Computed values

Task: estimate the PBEsol result for ScTa2Al4 in I4/mmm.
Answer: ΔE_f -0.3 eV atom⁻¹